DFT results

A C atom (in a molecule with no bond to the surface; bonded to 3 H and Ga; C-Ga 1.96 Å) of intact adsorbed GaMe3 on am-SiO₂ with a surface OH concentration of 4.1 per nm² (at a coverage of 0.69/nm²) was studied in r2SCAN ΔSCF on r2SCAN+rVV10 geometries (remark: its lab check passed, but had no case like this; one small patch, and a learned potential made the glass; the surface is metastable, as it has a lower form), where its core-level C 1s binding energy (from the vacuum level of the adsorbate-free surface, calibrated to one measured line) equals 288.77 eV.